Simulation summary

Task: estimate the DFT (r2SCAN) result for the Σ7 (321) symmetric tilt boundary about [-111] in CsCl-type NiAl with copper in place of aluminum (1.09 solute atoms/nm²).
Answer: shortest Cu-Ni distance 2.43 Å, shortest Cu-Al distance 2.51 Å, Bader charge of the Cu solute -0.34 e and expansion normal to the boundary, relative to the clean one -0.03 Å